film of orthorhombic IrGe(001) on orthorhombic AlGaN2(100) [wurtzite (11-20)] by r²SCAN+rVV10 with HSE06 band edges (remark: this method failed a lab check: a barrier's change between two metals on one substrate) -> Schottky barrier to the conduction band 2.04 eV, Schottky barrier to the valence band 2.35 eV
cubic RbF(100) grown on double perovskite Ca3WO6(001) by r²SCAN+rVV10 -> W_sep 1.12 J/m^2, shortest interatomic distance across the interface 2.23 Å, interface dipole (ID) -2.14 eV